DFT results

Cu replacing Si at the NiSi2(111)/TiN(111) coincidence interface (Si-terminated NiSi2, N-terminated TiN), A = 0.88 nm² per solute, coincidence lattice of 7:12 surface meshes, azimuthal rotation 10.9°, TiN strained by -2.8% and -2.8%
functional: RPBE
remark: the same calculation in r2SCAN missed its lab check; an idealized interface, with no sites tried inside the TiN; the conductor would break within itself first; the fracture surfaces are metastable
Rice-Wang change in the work of separation per solute atom (negative if embrittling) (solute on the NiSi2 fracture surface): -0.53 eV

orthorhombic Hf0.5Zr0.5O2(100) on amorphous Al2O3, Hf atom (bonded to 6 O at 2.08 to 2.34 Å; 2.1 Å from the defect's centre; 1.1 Å into the orthorhombic Hf0.5Zr0.5O2 from the interface) at an O vacancy (charge -1; spin moment 1 μB; at the interface) in a stack
functional: PBEsol ΔSCF on HSE06 geometries
remark: atoms' shifts narrowly missed their lab check; one small model of the interface; the alloy is an ordered stand-in; includes a move of the unpaired electrons, which photoemission may not show; the frozen core made Hf's shifts 21% too large in test molecules
final-state (screening) part of the Hf 4f shift (relative to the same atom without the defect): -0.71 eV

clean Ni(111), ordered monolayer of the phosphonic acid C11H23O3P (R-PO(OH)2 → RPO3H* + ½ H2, R = undec-10-enyl), coverage 4.81 molecules nm⁻², 1 per surface cell
functional: r2SCAN+rVV10 on rev-vdW-DF2 geometries
remark: not checked against measurements; uncertain by about 0.2 μB
change in the ferromagnetic slab's spin moment on coating: 0.1 μB per molecule

OH-terminated α-cristobalite SiO2(101) with 4.9 single Si-OH groups per nm², band of the C-C stretch of CH3 bonded to C (the lower in wavenumber of 2 such; 2 modes per cell) at the reacting site after the step O-SiMe3* + [AlMe2(OiPr)]2 → O-Al2Me3(OiPr)2* + SiMe4 (earlier: SiMe3(NMe2) binds at O-H and loses NMe2 as HNMe2), 1.6 nm² per periodic cell
functional: r2SCAN+rVV10
remark: such values missed their lab check in r2SCAN+rVV10; the product may have lower forms
harmonic wavenumber (intensity-weighted mean): 852 cm-1
harmonic wavenumber with D in place of H: 738 cm-1

vanadium nitride (P-6m2), vacancy-mediated Pd diffusion, replacing nitrogen, with a nitrogen-site vacancy as its partner
functional: r²SCAN
remark: not checked against measurements; the host rearranges differently round the pair and the lone vacancy
solute-vacancy binding energy (positive if they attract): 1.02 eV

P-4m2 phase of GaAlAs2 in which sulfur substitutes for 6.25% of the arsenic atoms (1.4×10²¹ dopants per cm³), ordered alloy, neutral dopants in a periodic supercell, undoped r2SCAN lattice parameters, without SOC
functional: r²SCAN
remark: the same calculation in HSE06 missed its lab check
theoretical change in the band gap on doping (between the host-like band edges): -0.010 eV

a Ge vacancy near the interface of GeO2 on Ge(001), 7.9 Å into the Ge from interface 1, at a site bonded to 4 Ge
functional: r²SCAN
remark: one site in one model; a nearby site is lower; a lower state of another sort isn't counted; not converged with the cell's size; the same calculation in HSE06 missed its lab check
effective correlation energy U (charge -3): 0.24 eV

cleavage of the Si–O bond by H3PO4 in water for the SiF3-OSi(OH)3 cluster model of SiO2, 6 additional explicit water molecules, 1 M etchant, associative mechanism
functional: ωB97M-V/C-PCM//B3LYP-D4
remark: this method missed its lab check; no saddle was found, so a constrained structure stands in for it
Gibbs energy of the first transition state relative to the separated reactants (Si-O forms, 25 °C): 45.2 kJ/mol